DFT (r2SCAN) predicts that 6H-RbZnF3 has a static relative permittivity of 7.2.

DFT (r2SCAN) gives Cu2SiSeS2 (Imm2, #44) (temp. 600 K) a force from third-order IFCs as % of that from second-order IFCs at classical thermal displacements of 29, a four-phonon percentage of the total scattering rate of heat-carrying phonons of 26 and a percentage of lattice thermal conductivity from wave-like tunnelling of 7.

DFT (r2SCAN) gives SrIrGa6 (P4/mmm, #123) a temperature coefficient of resistivity at 300 K of 0.35 % per K, a resistivity ρ at T = 77 K of 4.3 μΩ-cm, a 8 nm wire resistivity at 300 K along the best of three axes of 31 μΩ-cm, a current-weighted electron mean free path at 300 K of 7.2 nm, a Drude relaxation time at 300 K of 7.8 fs and a κel at 300 K from the Wiedemann–Franz relation of 32 W m⁻¹ K⁻¹.

DFT (r2SCAN) predicts that Sr2(CN2)Cl2 (C2/m, #12) has a C–N nearest-neighbor distance of 1.23 angstrom, a Sr–N nearest-neighbor distance of 2.61 angstrom and a Sr–Cl nearest-neighbor distance of 3.02 angstrom.

DFT (r2SCAN) gives Sr2Ag(BO3)2 (C2/m, #12) (temp. 600 K) a phonon frequency below which 50% of the heat is carried for a grain size of 100 nm of 71 cm^-1 and a phonon frequency below which 90% of the heat is carried for a grain size of 100 nm of 325 cm^-1.

PBEsol + SOC gives Ca2Au6Ge3 (P-62m, #189) a Drude plasma frequency of 3.4 eV, an rms electron speed at EF of 0.51 ×10⁶ m/s, a logarithmic moment ωln of the Eliashberg function of 6.7 meV, a λ-weighted rms phonon frequency √⟨ω²⟩ of 11 meV, an electron-phonon coupling constant λ times mean square phonon energy of 76 meV² and a phonon energy at 50% of the integrated e-ph coupling strength λ of 6.0 meV.

r2SCAN+rVV10 predicts that In2TeS4 (I4/m, #87) (temp. 600 K) has a κph ∥ a of 1.9 W m⁻¹ K⁻¹, a b-direction phonon thermal conductivity kph of 1.9 W m⁻¹ K⁻¹ and a κL along c of 2.1 W m⁻¹ K⁻¹.

r2SCAN+rVV10 gives In3Se4 (R-3m, #166) a lattice vibrational free energy at 50 K of 21 meV/atom, a lattice vibrational free energy at 100 K of 14 meV/atom, a lattice vibrational free energy at 200 K of -12 meV/atom, a lattice vibrational free energy at 298 K of -51 meV/atom, a lattice vibrational free energy at 600 K of -212 meV/atom and a lattice vibrational free energy at 1000 K of -487 meV/atom.